DFT results

We ran DFT (PBEsol) on a neutral Si-site vacancy (V_Si) (site 2 of 4) in GeSi2 in C2/m (36-atom cell) and found that its computed HOMO-LUMO gap is 0.000 eV.

We ran DFT (PBE) on a neutral Ni-on-Ge antisite (Ni_Ge) in Ni2GeSi in P21/m (32-atom cell) and found that its mean outward relaxation of the nearest neighbours around the defect is -0.004 Å and its maximum change in position of a host atom is 0.195 Å.

When a neutral C-on-Si antisite (site 5 of 5) in Si5C3Ge2 in R3m (30-atom cell) is calculated with DFT (PBE), the DOS within ~0.4 eV of E_F is 0.212 states/eV per atom.

We ran DFT (PBEsol) on the PtSeTe (11-20) surface in P3m1 (7.8 Å film) and found that its DOS within ~0.2 eV of E_F is 0.666 states/eV per atom.